Calculations on HgCdSe2 (space group P3m1) (at 4 GPa) with Stillinger-Weber (force field) yield a lowest zone-center optical phonon frequency (negative if imaginary) of 59.78 1/cm.